First-principles data

AgAl₆Cu₂Ni (P3m1, trigonal), Mn_Ni, substitution level 1/4 | DFT (r2SCAN) | density of states within about 0.4 eV of the Fermi level 0.219 states/eV per atom
HgMnTe₂ (R-3m, rhombohedral) | BEEF-vdW | density of states within about 0.2 eV of the Fermi level 0.428 states/eV per atom | mean Fermi velocity 5.419 10⁵ m/s | spin polarisation near the Fermi level 21.25 % | largest spin moment on one atom 3.256 μB
HfTe4 (P4/mcc), (110) surface, 13.8 Å film | r²SCAN+rVV10 | surface energy 0.29 J/m2
AgZn₄ (C2/m, monoclinic), (001) surface plane, d_slab = 5.5 Å | HSE12s (remark: doubtful) | work function 3.92 eV
GeSi₇Ti₃V (P2, monoclinic), Vac_Si[0] (site 6 of 7), 36 atoms/cell | DFT (r2SCAN) | density of states within about 0.4 eV of the Fermi level 0.401 states/eV per atom
GeSn₂Te₄ (P-1, triclinic) | DFT (r2SCAN) | density of states within about 0.4 eV of the Fermi level 0.367 states/eV per atom
AgPdZn₂ (Fm-3m, cubic), (110) surface plane, d_slab = 10.8 Å | DFT-PBEsol | calculated band gap 0.00 eV
ordered In₀.₆Ga₀.₄Te (I4/mmm, tetragonal), (110) surface plane, d_slab = 9.1 Å | r²SCAN+SOC | work function 4.66 eV
La₄Rh₃ (I-43d, cubic), Rh_La[0], 28 atoms/cell | DFT (r2SCAN) | density of states within about 0.4 eV of the Fermi level 0.595 states/eV per atom
Cu₃SiTi₂ (P6₃/mmc, hexagonal), (10-10) surface plane, d_slab = 12.6 Å | PET-OMat-S (machine-learned potential) | surface energy 1.87 J/m2
FeN4 (P-1), (110) surface, 5.3 Å film | MVS | net magnetic moment 0.67 μB/atom
Ta2VO6 (C2/m) | r²SCAN+D3(BJ) | largest spin moment on one atom 2.359 μB
ordered SrSnSe₀.₅S₁.₅ (Cm, monoclinic) | PET-OMAD-S (machine-learned potential) | volume 26.3 Å³/atom
Ni₂PtRh (P4mm, tetragonal), (110) surface plane, d_slab = 7.5 Å | mBEEF | density of states within about 0.2 eV of the Fermi level 1.098 states/eV per atom | spin polarisation near the Fermi level -38.85 % | largest spin moment on one atom 1.027 μB
AgIrMoW (Pmm2, orthorhombic), (010) surface plane, d_slab = 6.7 Å | DFT (r2SCAN) | surface energy 2.22 J/m2
In₂Rb₄S₅ (P-1, triclinic), Zn_In (site 2 of 2), substitution level 1/8 | DD-r²SCANH (remark: doubtful) | calculated widest gap near the Fermi level 2.345 eV
Pd2Te3, (10-10) film, about 11 Å thick, with S for the outermost Te | DFT (r2SCAN) | work function 5.50 eV
Ge₆PbSe₆SnTe₂ (Pm, monoclinic) | WC (remark: doubtful: it includes the strain energy of another functional's geometry) | energy of mixing from SnGe3Se3Te and PbGe3Se3Te in the R3m structure 0.242 meV/atom
In6NP2As3 (P1), neutral P vacancy (site 2 of 2), 24-atom cell | DFT (r2SCAN) | mean outward shift of the defect site's first shell of neighbours -0.034 Å | largest shift of a host atom 0.610 Å
As₄CaIn₂Sr₂ (C2/m, monoclinic) | mTASK | calculated smallest direct gap 0.904 eV
Lu2Ga2B4O11N (P1) | HISS | calculated widest gap near the Fermi level 4.279 eV | calculated gap between filled and empty levels 4.279 eV | largest spin moment on one atom 0.520 μB
ZrP2O6F2 (P-3), neutral P vacancy, 33-atom cell | rev-vdW-DF2 (remark: doubtful) | net spin moment of the cell 5 μB
ordered Cd₀.₂Zn₀.₈Se₀.₈Te₀.₂ (R3m, rhombohedral), (11-20) surface plane, d_slab = 8.2 Å | Stillinger-Weber (force field) | surface energy 0.77 J/m2
MnNi₂S₆ (C2/m, monoclinic) | r²SCAN+rVV10 | formation energy -0.56 eV/atom
Al₂OZr₃ (P4₁32, cubic), (001) surface plane, d_slab = 5.5 Å | DFT (r2SCAN) | mean distance to the nearest neighbour 2.338 Å | distance between the film's outermost nuclei 4.772 Å | shortest distance between two atoms 2.092 Å
AsTe₂Y₃ (P-3m1, trigonal), V_Te[0], 54-atom cell, chemical potentials of the pure elements | SevenNet-l3i5 (machine-learned potential) | formation energy 3.20 eV
MgZn7SSe7 (Cm), neutral S interstitial, 32-atom cell | DFT (r2SCAN) | largest shift of a host atom 1.018 Å
AuIn₂Ni₂ (P4/mbm, tetragonal) | hybrid DFT (HSE06) | density of states within about 0.2 eV of the Fermi level 0.371 states/eV per atom
CNTa₂ (P3m1, trigonal), (11-20) surface plane, d_slab = 8.1 Å | DFT-PBEsol | work function 4.17 eV
ordered Mg₀.₂Zn₀.₈O (Immm, orthorhombic), (010) surface plane, d_slab = 4.3 Å | DFT (LDA) | surface energy 0.98 J/m2
layered LiO₂Rh (R-3m, rhombohedral), (11-20) surface plane, d_slab = 9.1 Å | DFT (r2SCAN) | electron affinity 4.28 eV
CuMn₄O₈ (C2/m, monoclinic), (100) surface plane, d_slab = 7.6 Å | DFT (r2SCAN) | net magnetic moment 1.00 μB/atom